First-principles data

Ba2YInAg2S2Se4 in C2/m by DFT (PBEsol) => hole mass (harmonic mean over directions) 0.421 m_e
In3GaAl6As6Sb4 in C2, +2% uniaxial strain along [100] by r2SCAN meta-GGA => hole mass (harmonic mean over directions) 0.169 m_e, energy relative to the unstrained cell 2.194 meV/atom, uniaxial stress, positive in tension 1.319 GPa
Li2InNiF8 in Cmmm by DFT (PBEsol) (remark: doubtful) => hole mass (harmonic mean over directions) 4.802 m_e
In<sub>2</sub>Sc<sub>2</sub>Al<sub>3</sub>N<sub>7</sub> in I4/mmm, tetragonal, +1.5% biaxial strain in the (001) plane, other dimensions held by DFT (PBEsol) => hole mass (harmonic mean over directions) 0.569 m_e, energy relative to the unstrained cell 6.403 meV/atom, mean in-plane stress, positive in tension 6.479 GPa
PbAgI<sub>3</sub> in Cmcm, orthorhombic by LAK => hole mass (harmonic mean over directions) 0.765 m_e
InMg<sub>2</sub>NaSe<sub>4</sub> in Aem2, orthorhombic by r2SCAN meta-GGA (remark: doubtful) => hole mass (harmonic mean over directions) 2.220 m_e
Bi2Ge2O7 in Fd-3m, -1.2% uniaxial strain along [001] by r2SCAN meta-GGA => hole mass (harmonic mean over directions) 2.437 m_e, energy relative to the unstrained cell 1.425 meV/atom, uniaxial stress, positive in tension -2.887 GPa
C<sub>26</sub>H<sub>26</sub>Cl<sub>2</sub>N<sub>2</sub>S<sub>3</sub> in P-1, triclinic by PBEsol+D3(BJ) (remark: doubtful) => hole mass (harmonic mean over directions) 6.611 m_e
Pb2Ta2O7 in C2/m by DFT (PBEsol) => hole mass (harmonic mean over directions) 0.739 m_e
AlBN<sub>2</sub> in R3m, rhombohedral, on the lattice of GaBN2 by HSE06 hybrid DFT (remark: doubtful) => hole mass (harmonic mean over directions) 0.616 m_e
BeCdPb<sub>2</sub>Se<sub>4</sub> in P3m1, trigonal by r²SCAN+rVV10 => hole mass (harmonic mean over directions) 0.712 m_e
Ca<sub>4</sub>Cd<sub>2</sub>As<sub>2</sub>BiSb in Cm, monoclinic by DFT (PBEsol) => hole mass (harmonic mean over directions) 0.198 m_e
InIrF6 in R-3 by N12-SX (remark: doubtful) => hole mass (harmonic mean over directions) 7.054 m_e
MgCd<sub>3</sub>Se<sub>4</sub> in R3m, rhombohedral by SCAN => hole mass (harmonic mean over directions) 0.301 m_e
Li4SiGeS6 in P1 by AM05 (remark: doubtful) => hole mass (harmonic mean over directions) 1.967 m_e
Sn<sub>2</sub>S<sub>3</sub>Se in P3m1, trigonal by r²SCAN+rVV10 => hole mass (harmonic mean over directions) 0.508 m_e